Simulation summary

Compound; Symmetry; Functional; max abs(m) in F atomic spheres [μ_B]
lithium calcium yttrium fluoride (Li2CaYF8); I-4; HSE06; 0.14